First-principles data

1. NbMnAu2 in P4/mmm, #123: r²SCAN bulk elastic modulus 151 GPa
2. C11H12N4 in P-1, #2: r²SCAN+rVV10 bulk elastic modulus 12 GPa
3. Co3OF5 in P-1: r²SCAN+U bulk elastic modulus 125 GPa
4. TiPdCuAl in F-43m, #216: r²SCAN bulk elastic modulus 162 GPa